{"compound": "2H delafossite copper aluminum dioxide", "system": "substitutional ruthenium on the aluminum site (Ru_{Al}), with 25% ruthenium", "method": "HSE", "remark": "doubtful: a hybrid seldom loses a moment, so this one has probably kept a false state from its start", "calculated largest E_g near the Fermi energy [eV]": 1.742, "calculated highest occupied to lowest unoccupied eigenvalue gap [eV]": 0.000, "net magnetic moment of the simulation cell (spin only) [μ_B]": 0.000, "maximum local spin moment [μ_B]": 0.000}
{"compound": "monoclinic HgK2Te2", "space_group": "No. 12", "method": "LDA", "calculated band-gap energy [eV]": 1.31}